First-principles data

Q: What does SOGGA give for NbV2RuN4 [P3m1]?
A: The density of states within about 0.2 eV of the Fermi level is 0.554 states/eV per atom.

Task: estimate the HSEsol result for hexagonal C2 Ge1 S1 Ti4 [P$\bar{6}$m2].
Answer: density of states within about 0.2 eV of the Fermi level 0.306 states/eV per atom